DFT results

Q: What does SevenNet-0 (machine-learned potential) give for RuCrP2 (Pmc21)?
A: The enthalpy of formation is -0.61 eV/atom.